When a 2D sheet of BiSbTe3 (biaxially strained in plane by -1%) is calculated with DFT-PBEsol, the ΔE vs. the undeformed cell is 1.537 meV per atom and the average in-plane stress (tensile positive) is -0.776 N/m. We ran MACE-MPA-0 (machine-learned potential) on CuAuHf4 (C2/m) (under biaxial strain of -3% in the (001) plane, other dimensions fixed) and found that its ΔE vs. the undeformed cell is 36.10 meV per atom and its average in-plane normal stress (+ tensile, − compressive) is -10.54 GPa. We ran DFT (r2SCAN) on SrTiO3 (strontium titanium oxide) (Amm2) (+3% axial strain in the [001] direction) and found that its ΔE vs. the undeformed cell is 7.158 meV per atom and its tension-positive uniaxial stress is 6.157 GPa. When C (carbon) (Fd-3m) (under biaxial strain of -0.5% in the (001) plane) is calculated with PET-OMat-S (machine-learned potential), the ΔE vs. the undeformed cell is 1.077 meV per atom and the average in-plane normal stress (+ tensile, − compressive) is -5.850 GPa. We ran PET-OMat-S (machine-learned potential) on Al2Sc5N7 (C2/m) (under biaxial strain of -1.5% in the (001) plane, other dimensions fixed) and found that its ΔE vs. the undeformed cell is 8.160 meV per atom and its average in-plane normal stress (+ tensile, − compressive) is -8.376 GPa. We ran PET-OMat-S (machine-learned potential) on GeSn2N4 (P21/m) (+3% axial strain in the [001] direction) and found that its ΔE vs. the undeformed cell is 5.455 meV per atom and its tension-positive uniaxial stress is 3.842 GPa. We ran PET-OMAD-S (machine-learned potential) on Ru3NbTa2 (P4/mmm) (under biaxial strain of -2% in the (001) plane) and found that its ΔE vs. the undeformed cell is 7.890 meV per atom and its average in-plane normal stress (+ tensile, − compressive) is -4.510 GPa. We ran DFT-PBE on CdF2 (cadmium(II) fluoride) (P42/mnm) (under biaxial strain of +1.2% in the (001) plane) and found that its ΔE vs. the undeformed cell is 1.105 meV per atom and its average in-plane normal stress (+ tensile, − compressive) is 0.967 GPa.